With GGA-PBE, we obtain for CuPt-type InGaP₂ (+2% biaxial strain parallel to (0001), zero out-of-plane strain) a mean distance to the nearest neighbour of 2.461 Å, a shortest distance from Ga to its first shell of neighbours of 2.393 Å and a longest distance from Ga to its first shell of neighbours of 2.497 Å.
With GGA-PBE, we obtain for a sheet of MoPtS₄ a mean distance to the nearest neighbour of 2.412 Å, a height between the outermost atoms of 3.239 Å, a lattice constant a of 3.255 Å, a lattice constant b of 5.801 Å and a mean distance from the Pt site to its 6 nearest neighbours of 2.502 Å.
With rev-vdW-DF2, we obtain for WMoTe₄ [P6̄m2] (+1.6% biaxial strain parallel to (0001), zero out-of-plane strain) a mean distance to the nearest neighbour of 2.752 Å, a shortest distance from Mo to its first shell of neighbours of 2.750 Å and a longest distance from Mo to its first shell of neighbours of 2.750 Å.
With GGA-PBEsol, we obtain for PtPdSi [F4̄3m] (+3% biaxial strain parallel to (001), zero out-of-plane strain) a mean distance to the nearest neighbour of 2.502 Å, a shortest distance from Pd to its first shell of neighbours of 2.502 Å and a longest distance from Pd to its first shell of neighbours of 2.502 Å.
Calculations on Ti3SiSe8 [C2/m] (-2.4% biaxial strain in the (100) plane, other dimensions held) with GGA-PBEsol yield a mean distance to the nearest neighbour of 2.455 Å, a shortest distance from Ti to its first shell of neighbours of 2.447 Å and a longest distance from Ti to its first shell of neighbours of 2.523 Å.
With GGA-PBE, we obtain for GaAlN₂ [P3m1] (+2% biaxial strain parallel to (0001), zero out-of-plane strain) a mean distance to the nearest neighbour of 1.947 Å, a shortest distance from Al to its first shell of neighbours of 1.922 Å and a longest distance from Al to its first shell of neighbours of 1.955 Å.
Calculations on a sheet of InGaSe₂ (biaxial in-plane strain ε = +2%) with GGA-PBEsol yield a mean distance to the nearest neighbour of 2.571 Å, a height between the outermost atoms of 5.019 Å, a shortest distance from In to its first shell of neighbours of 2.605 Å and a longest distance from In to its first shell of neighbours of 2.624 Å.
Calculations on SrPbTi2O6 [Fm-3m] (+1.5% uniaxial strain along [111], other dimensions held) with GGA-PBE yield a mean distance to the nearest neighbour of 2.150 Å, a shortest distance from O to its first shell of neighbours of 1.988 Å and a longest distance from O to its first shell of neighbours of 1.988 Å.
Calculations on TaNbN2 [P-6m2] (+3% biaxial strain in the (0001) plane, other dimensions held) with GGA-PBEsol yield a mean distance to the nearest neighbour of 2.232 Å, a shortest distance from N to its first shell of neighbours of 2.229 Å and a longest distance from N to its first shell of neighbours of 2.242 Å.
Calculations on HfZrTiN₃ [P3m1] (+1% biaxial strain parallel to (0001), zero out-of-plane strain) with GGA-PBEsol yield a mean distance to the nearest neighbour of 2.205 Å, a shortest distance from Hf to its first shell of neighbours of 2.224 Å and a longest distance from Hf to its first shell of neighbours of 2.234 Å.
Calculations on BaCl2 [Pnma] (-3.6% biaxial strain in the (001) plane, other dimensions held) with GGA-PBEsol yield a mean distance to the nearest neighbour of 3.030 Å, a shortest distance from Ba to its first shell of neighbours of 2.980 Å and a longest distance from Ba to its first shell of neighbours of 3.357 Å.
Calculations on Gd₂O₂Se [I4/mmm] (lattice fixed to that of Gd₂O₂Te) with GGA-PBEsol yield a mean distance to the nearest neighbour of 2.498 Å and a mean distance from the Se site to its 22 nearest neighbours of 3.674 Å.
Calculations on TaMoCo6 [P-6m2] (-2.25% biaxial strain in the (0001) plane, other dimensions held) with GGA-PBEsol yield a mean distance to the nearest neighbour of 2.405 Å, a shortest distance from Ta to its first shell of neighbours of 2.478 Å and a longest distance from Ta to its first shell of neighbours of 2.525 Å.
With GGA-PBE, we obtain for ScInSi₂O₇ [C2] (+1.5% shear deformation between [010] and [001]) a mean distance to the nearest neighbour of 1.728 Å, a shortest distance from Sc to its first shell of neighbours of 2.093 Å and a longest distance from Sc to its first shell of neighbours of 2.200 Å.
With GGA-PBEsol, we obtain for a sheet of BiSbSeTe2 (+2% biaxial strain in its plane) a mean distance to the nearest neighbour of 3.011 Å, a height between the outermost atoms of 6.962 Å, a shortest distance from Bi to its first shell of neighbours of 3.034 Å and a longest distance from Bi to its first shell of neighbours of 3.074 Å.
With DFT-LDA, we obtain for Ru₂Co [C2/c] (lattice fixed to that of Ru₂Rh) a mean distance to the nearest neighbour of 2.610 Å and a mean distance from the Co site to its 12 nearest neighbours of 2.645 Å.